[r2SCAN on HSE06 geometries] tetragonal hafnium silicate (I41/amd), Ge_{Hf}, charge -1, spin 1/2, about C2v symmetry (remark: this charge is never the stable one): net spin on all the Ge atoms = 0.45 electrons, net spin on all the Hf atoms = 0.01 electrons, net spin on all the O atoms = 0.51 electrons, net spin on all the Si atoms = 0.03 electrons
[DD-PBE0 on HSE06 geometries] zincblende SiGe, V_{Si}-V_{Ge} complex, an ordered alloy, charge +1, spin 1/2, about Cs symmetry: net spin on all the Ge atoms = 0.39 electrons, net spin on all the Si atoms = 0.61 electrons
[r2SCAN on HSE06 geometries] low quartz (silica), V_{O}-Ge_{Si} complex, charge +1, spin 1/2, about C1 symmetry (remark: this charge is never the stable one): net spin on all the Ge atoms = 0.63 electrons, net spin on all the O atoms = 0.35 electrons, net spin on all the Si atoms = 0.02 electrons
[r2SCAN on HSE06 geometries] hexagonal germanium dioxide, N_{O}, charge +1, spin 1, about C1 symmetry (remark: a lower, rearranged state exists): net spin on all the Ge atoms = -0.02 electrons, net spin on all the N atoms = 1.80 electrons, net spin on all the O atoms = 0.22 electrons
[DD-PBE0 on HSE06 geometries] beta-silicon nitride, O_{i}-Ge_{Si} complex, charge -1, spin 1/2, about C1 symmetry (remark: this charge is never the stable one): net spin on all the Ge atoms = 0.00 electrons, net spin on all the N atoms = 0.26 electrons, net spin on all the O atoms = 0.75 electrons, net spin on all the Si atoms = -0.01 electrons
[PBEsol on HSE06 geometries] monoclinic HZO (Pc), Ge_{Hf}, polar orthorhombic phase, Hf and Zr in alternate (001) planes, charge +1, spin 1/2, about C1 symmetry: net spin on all the Ge atoms = -0.01 electrons, net spin on all the Hf atoms = -0.01 electrons, net spin on all the O atoms = 1.02 electrons, net spin on all the Zr atoms = -0.01 electrons
[DD-PBE0 on HSE06 geometries] diamond cubic Si (Fd-3m), interstitial Ge, charge +1, spin 1/2, about C3v symmetry (remark: this charge is never the stable one; probably depends on the cell's size): net spin on all the Ge atoms = 0.15 electrons, net spin on all the Si atoms = 0.85 electrons